Simulation summary

Formula  Space group  Functional  Average cobalt spin moment with its induced spin polarisation included [μ_B]
Co2Si(P2O7)2  C2/c  r²SCAN+U  3